First-principles data

Task: estimate the r²SCAN+rVV10 result for ordered BaTe₀.₅Se₂.₅ (Cm) (at T = 300 K).
Answer: force from third-order IFCs as % of that from second-order IFCs at classical thermal displacements 25, percentage contribution of four-phonon processes to the scattering of heat-carrying phonons 9 and percentage contribution of tunneling to thermal conductivity 14

Q: What does r²SCAN+rVV10 give for Sr₃Al₂As₄ (C2/c) (at T = 600 K)?
A: The force from third-order IFCs as % of that from second-order IFCs at classical thermal displacements is 26, the percentage contribution of four-phonon processes to the scattering of heat-carrying phonons is 16 and the percentage contribution of tunneling to thermal conductivity is 21.

Q: What does r²SCAN+rVV10 give for Ge2S5 (P-1) (at 300 K)?
A: The force from third-order IFCs as % of that from second-order IFCs at classical thermal displacements is 16, the percentage contribution of four-phonon processes to the scattering of heat-carrying phonons is 8 and the percentage contribution of tunneling to thermal conductivity is 14.

Task: estimate the DFT-r2SCAN result for CaAl₂Ge₂O₈ (P3̄) (at T = 300 K).
Answer: force from third-order IFCs as % of that from second-order IFCs at classical thermal displacements 15, percentage contribution of four-phonon processes to the scattering of heat-carrying phonons 17 and percentage contribution of tunneling to thermal conductivity 5